Calculated properties

## amorphous InGaZnO4 of low density (4.75 g/cm³), In atom (with a share of the trapped electrons; neighbours O at 2.12, 2.14 and 2.19 Å; nearest metal Zn at 2.57 Å; 3.12 Å from the defect) at interstitial H (charge -1; as a hydroxyl; nearest metals Zn at 2.6 Å, In at 2.7 Å, Ga at 2.7 Å, Zn at 2.8 Å and Ga at 2.9 Å)
HSE06 on r2SCAN geometries results
remark: such values missed their lab check, which had only other elements; a learned potential made the glass; metals trap two of the electrons, and in HSE06 such forms are almost never as stable as charge +1; includes a lasting rearrangement of the glass
quadrupole coupling C_Q of ¹¹⁵In: -426 MHz
field-gradient asymmetry η: 0.62